monoclinic Ca3 Ga16 Mg1 (Pm)
functional: GGA-PBEsol
V/N: 19.7 A^3/atom

matlockite-type BaFI
functional: GGA-PBEsol
remark: without LO-TO splitting
highest Γ-point phonon frequency: 245 cm^-1

orthorhombic Cs1 Ga1 Te2 (Ama2), shear strain of +0.75% between the [100] and [001] directions
functional: MN12-SX
calculated Eg: 1.96 eV

orthorhombic Cd1 Cu2 Ge1 S2 Te2 (Ama2), biaxially strained by +2.4% in the (100) plane, cell otherwise fixed
functional: r²SCAN
avg. NN distance rNN: 2.461 angstrom
smallest first-neighbour distance of germanium: 2.354 angstrom
maximum distance from Ge to its first-shell neighbors: 2.642 angstrom

orthorhombic B2 Mo1 Nb1 (Amm2)
functional: mBEEF
ΔEf: -0.61 eV per atom

tetragonal Ag3 In4 Sn1 (P4mm), at the lattice parameters of Ni₃In₄Sn
functional: r²SCAN
remark: doubtful
DOS within ~0.2 eV of EF: 0.305 states/eV per atom

rhombohedral C2 Ge1 Si4 (R3m), under biaxial strain of +1% in the (0001) plane
functional: rev-vdW-DF2
DOS within ~0.4 eV of EF: 0.159 states/eV per atom

monoclinic C₈H₁₂ (C2/c), under an applied pressure of 4 GPa
functional: HISS
electron effective mass: 0.99 mₑ